DFT results

AsH<sub>3</sub>/wz-ZnO(10-10) (clean), coverage 0.75 × 10¹⁴ cm⁻², molecular state by r2SCAN+rVV10 -> d<sub>min</sub>(As_ads-Zn_surf) 2.50 angstrom, largest As-H bond length change upon adsorption -0.019 angstrom